crystal & system & method & remark & solute segregation energy, referenced to a substitutional site in bulk Ru (negative values favour segregation) [eV] \\
\hline
S at the (10-13)[1-210] symmetric tilt grain boundary of hcp Ru & substituting for Ru 1.3 Å from the boundary plane, one solute atom per 0.67 nm² & r2SCAN & this method missed its lab check & -1.39 \\